Simulation summary

the Mn-Co compound MnCo₈ (I4/mmm, #139) was studied in DFT (r2SCAN), where its magnetic moment equals 2.00 μB per atom.

MgHf₂Ta₂C₂ (magnesium hafnium tantalum carbide) (P6₃/mmc, #194) was studied in DFT (r2SCAN), where its volume equals 16.1 Å³ per atom.

Within r2SCAN+rVV10, Ag₅S₃ (silver sulfide) (I4/m, #87) (NM calculation) is found to have a calculated band gap of 0.00 eV.

Within DFT (r2SCAN), Cu1 F2 Mg1 O1 (P1, #1) is found to have a density of 4.38 g/cm³, an energy above competing phases of 52 meV/atom, a cohesive energy of 4.60 eV/atom and a states at Fermi level of 0.02 per eV per atom.

InRuO₄ (indium ruthenium oxide) (P2/c, #13) was studied in DFT (r2SCAN), where its largest atomic moment equals 1.40 μB, its magnetisation equals 0.00 T and its lead of parallel spins over the best other order equals -82 meV per magnetic atom.

YBi₂OsO₇ (yttrium bismuth osmium oxide) (Amm2, #38) was studied in DFT (r2SCAN), where its bulk modulus equals 143 GPa.

Tl2Ba2GeSe5 (P-1) was studied in DFT (r2SCAN), where its formation energy equals -1.25 eV per atom.

Br2 Cl1 Co1 Li1 (P-1, #2) was studied in r2SCAN+U, where its volume equals 22.1 Å³ per atom.

Bi₂ZnZrO₆ (bismuth zinc zirconium oxide) (P-3m1, #164) was studied in r2SCAN+rVV10, where its magnetic moment equals 0.00 μB per atom.

Within r2SCAN+rVV10, Bi2 Ge1 Se5 (C2/c, #15) is found to have a formation energy of -0.31 eV per atom.

Within DFT (r2SCAN), LaAuRuO₄ (lanthanum gold ruthenium oxide) (Pmc2₁, #26) is found to have a largest atomic moment of 1.38 μB and a lead of parallel spins over the best other order of -97 meV per magnetic atom.

Within hybrid DFT (HSE06), Ni2 O5 S1 (I4₁/amd, #141) (remark: the magnetic order is undecided) is found to have a largest atomic moment of 1.71 μB, a magnetisation of 0.00 T and a lead of parallel spins over the best other order of -1 meV per magnetic atom.

B18 K5 Rb1 Si6 (Cm, #8) was studied in DFT (r2SCAN), where its shear modulus equals 87.4 GPa and its Young's modulus equals 202 GPa.

Within r2SCAN+rVV10, Al(C2N3)(CN2) (Cmcm) is found to have a formation energy of -0.12 eV per atom.

Li4Ca18Ni5Pd9N9 (Pmmm) was studied in DFT (r2SCAN), where its bulk modulus equals 71 GPa.

Within r2SCAN+rVV10, Cu4 I2 O1 (I-42m, #121) is found to have a calculated least direct gap of 0.67 eV.

Within DFT (r2SCAN), B4 C1 Sc3 (C2/m, #12) (remark: the magnetic order is undecided) is found to have a magnetic moment of 0.01 μB per atom.

Ge1 O5 Zn3 (Pca2₁, #29) was studied in DFT (r2SCAN), where its volume equals 12.5 Å³ per atom.

Within DFT (PBEsol), the V-In-Sn compound V₉InSn₂ (P-3c1, #165) is found to have a formation energy of -0.03 eV per atom.

Within DFT (r2SCAN), VMoC (vanadium molybdenum carbide) (P4/nmm, #129) is found to have a density of 7.63 g/cm³, an energy above competing phases of 132 meV/atom, a cohesive energy of 6.27 eV/atom and a states at Fermi level of 0.55 per eV per atom.

Within DFT (r2SCAN), the Ta-Mn-Co-Al compound Ta₄Mn₅CoAl₂ (Amm2, #38) is found to have a density of 10.88 g/cm³, an energy above competing phases of 10 meV/atom, a cohesive energy of 5.21 eV/atom and a states at Fermi level of 0.57 per eV per atom.

LiLa2In3 (P6/mmm) was studied in DFT (r2SCAN), where its formation energy equals -0.59 eV per atom.

Li3 Mn2 N6 Y1 Zr2 (010) (Cm, #8) was studied in DFT (r2SCAN) (remark: perhaps lowered by a distortion), where its surface energy equals 1.41 J/m².

Within DFT (r2SCAN), Ca₅VP₄ (calcium vanadium phosphide) (P-1, #2) is found to have a formation energy of -1.17 eV per atom.